Computed values

PW91 run on scandium aluminate (R3c, rhombohedral) (remark: without LO-TO splitting) finished: highest zone-center phonon = 682 cm⁻¹
GGA-PBEsol run on yttrium monoselenide (Fm-3m, cubic), on the lattice of YS finished: density of states within about 0.2 eV of the Fermi level = 0.417 states/eV per atom, mean Fermi velocity = 9.742 10⁵ m/s